DFT results

[r2SCAN+rVV10] hydroxylated α-cristobalite SiO2(101) (single silanols, 4.9 OH/nm²), band of the O-H stretch of hydrogen-bonded OH bonded to Si (the higher in wavenumber of 2 such; one mode per cell) at the reacting site before the step Ge-O-H* + HfCl4 → Ge-O-HfCl3* + HCl (earlier: GeCl4 binds at O-H and loses Cl as HCl, then H2O replaces the grafted group's Cl with OH, releasing HCl (three times)), lateral cell size 1.6 nm² (remark: such values missed their lab check in r2SCAN+rVV10; rough for a hydrogen-bonded group): anharmonic wavenumber (Morse estimate) = 3408 cm-1
[r2SCAN+rVV10] β-Si3N4(0001) with 6.0 NH2/nm² and 6.0 NH/nm², band of the N-H stretch of hydrogen-bonded NH2 bonded to Si (the higher in wavenumber of 2 such; one mode per cell) at the reacting site after the step N-Hf(NH2)(NMe2)2* + NH3 → N-Hf(NH2)2(NMe2)* + HNMe2 (earlier: Hf(NMe2)4 binds at N-H and loses NMe2 as HNMe2, then NH3 replaces the grafted group's NMe2 with NH2, releasing HNMe2), lateral cell size 1.5 nm² (remark: such values missed their lab check in r2SCAN+rVV10; the product may have lower forms; rough for a hydrogen-bonded group): anharmonic wavenumber (Morse estimate) = 3386 cm-1